Simulation summary

AlB2-type titanium diboride [P6/mmm] / DFT-LDA / DOS within ~0.4 eV of EF 0.143 states/eV per atom
CoRhFeGa [Pmmm] / TM / DOS within ~0.4 eV of EF 0.517 states/eV per atom / spin polarisation in the vicinity of the Fermi level -14.95 % / highest spin magnetic moment among all atomic sites 2.945 μB
HfPt4Se9Te [P3m1] / HSE06 hybrid DFT / DOS within ~0.4 eV of EF 0.103 states/eV per atom
tetragonal GaIn5S8 [I-4], -1% [110] uniaxial strain / r2SCAN+D3(BJ)-ATM / DOS within ~0.4 eV of EF 0.242 states/eV per atom / E_strain 0.474 meV per atom / tension-positive uniaxial stress -0.661 GPa
tetragonal Co2MoTi3 [P4/mmm] / SCAN / DOS within ~0.4 eV of EF 0.869 states/eV per atom
orthorhombic Ag8La2SrBa [Immm] / r2SCAN+SOC / DOS within ~0.4 eV of EF 0.615 states/eV per atom
WC-type HfS [P-6m2] / DFT (PBEsol) / DOS within ~0.4 eV of EF 0.123 states/eV per atom / highest Γ-point phonon frequency of the simulation cell 350.8 cm^-1
hexagonal NbZrN2 [P-6], in the ZrWN2 lattice / WC / DOS within ~0.4 eV of EF 0.413 states/eV per atom
Fe4Al3GaGe4 [I4mm] / r2SCAN meta-GGA / DOS within ~0.4 eV of EF 0.547 states/eV per atom
tetragonal Mg2CaSr7Ba2 [I4mm] / r2SCAN meta-GGA / DOS within ~0.4 eV of EF 1.219 states/eV per atom / highest Γ-point phonon frequency of the simulation cell 171.5 cm^-1 / alloy formation enthalpy from the P4/mmm parent compounds BaCa4Mg and BaSr4Mg 2.08 meV per atom
YCd [R-3m] / DFT-LDA / DOS within ~0.4 eV of EF 0.963 states/eV per atom
orthorhombic La4ZnMgN4 [Cmmm] / DFT (PBEsol) / DOS within ~0.4 eV of EF 0.344 states/eV per atom / shear modulus (VRH average) 61.03 GPa / E_VRH 152.4 GPa / highest Γ-point phonon frequency of the simulation cell 490.9 cm^-1 / isotropic Poisson ratio (VRH) 0.249 / longitudinal sound velocity vl (polycrystalline) 5.325 km/s
WTiMo2Te8 [Pmm2], at 1 GPa / vdW-DF-cx / DOS within ~0.4 eV of EF 0.461 states/eV per atom
tetragonal Ni4Sr3BaSi4 [I4mm] / HSEsol+SOC / DOS within ~0.4 eV of EF 0.504 states/eV per atom
monoclinic Rh2PtIr [P2/m] / r2SCAN meta-GGA / DOS within ~0.4 eV of EF 1.341 states/eV per atom / highest Γ-point phonon frequency of the simulation cell 231.0 cm^-1 / alloy formation enthalpy from the R-3m parent compounds IrRh and PtRh 30.03 meV per atom
HfTa2Pt2S10 [C2/m], -0.75% biaxial strain in the (100) plane / rVV10 / DOS within ~0.4 eV of EF 0.310 states/eV per atom / E_strain 0.818 meV per atom / ⟨σ∥⟩ (tension positive) -0.907 GPa